DFT results

Formula & Symmetry & Case & Functional & Remark & Energy relative to the Immm ordering [meV atom⁻¹] \\
\hline
monoclinic Na2GaI3 & C2/m & C2/m configuration & SCAN & doubtful: it includes the strain energy of another functional's geometry & 1.818 \\
orthorhombic NaIn2Br3 & Immm & Imm2 configuration & SevenNet-l3i5 (machine-learned potential) & - & 0.000 \\
monoclinic HfV2C2 & C2/m & C2/m configuration & RPA@r2SCAN & - & 135.9 \\
monoclinic BaSr2O3 & C2/m & - & DFT-HSE06 & - & -1.378 \\
MoWTl2O8 & Pmmm & - & PET-OMat-S (machine-learned potential) & doubtful: it relaxed to a cell whose proportions differ from the given one's by over 8% & 3.491 \\
monoclinic Cs3Au2I & C2/c & - & DFT-PBEsol & - & -0.519 \\
monoclinic In2GaSb3 & C2/m & C2/m configuration & BEEF-vdW & doubtful: it includes the strain energy of another functional's geometry & -4.458 \\
Y2S2Se & C2 & - & SOGGA11 & - & 17.34 \\
CaPb2Te3 & C2/m & - & DFT-PBEsol & - & 4.287 \\
orthorhombic HfSn2SiO8 & Pmmn & - & SevenNet-0 (machine-learned potential) & doubtful: a label or description may not fit the structure that was computed & -9.285 \\
Li2RuO3 & C2/m & C2 order with 50% unlike pairs & SOGGA11 & doubtful: it includes the strain energy of another functional's geometry & -37.97 \\
monoclinic Al3Se2S & C2/m & C2/m configuration & DFT-HSE06 & doubtful: it includes the strain energy of another functional's geometry & 2.312 \\
monoclinic Al3P2As & C2/c & - & DFT-HSE06 & doubtful: it includes the strain energy of another functional's geometry & 1.633 \\
monoclinic Ca2CdO3 & C2/c & - & DFT-HSE06 & - & 0.147 \\
monoclinic CaMg2S3 & C2/c & - & optB88-vdW & doubtful: it includes the strain energy of another functional's geometry & -1.545 \\
monoclinic Sr2SnS3 & C2/c & - & DFT-HSE06 & - & 0.583 \\
SrCa2Te3 & C2/m & C2/m order & optPBE-vdW & - & -2.693 \\
Sr2CaMgCl8 & Pmmm & - & DFT-r2SCAN & - & 11.50 \\
orthorhombic Lu2SSe2 & Imm2 & - & SevenNet-l3i5 (machine-learned potential) & - & -7.727 \\
monoclinic MgSn2Se3 & C2/m & C2/m configuration & DFT-PBEsol & - & -0.671 \\
Cs2YbBrCl3 & Cmcm & - & r2SCAN+D4 & doubtful: it includes the strain energy of another functional's geometry & -35.52 \\
La6HfSc2 & C2/m & C2/m order with 67% unlike pairs & DFT-r2SCAN & doubtful: it includes the strain energy of another functional's geometry & 3.868 \\
triclinic CaMg2CdTe3Se & P1 & - & DFT-r2SCAN & - & -0.976 \\
monoclinic Sn2GeSe3 & C2/c & - & DFT-PBEsol & - & 0.229 \\
BaSr2S3 & C2/c & - & DFT-PBEsol & - & -0.470 \\
Hf2SnGeO8 & Pmmm & - & TPSS & doubtful: it includes the strain energy of another functional's geometry & 12.04 \\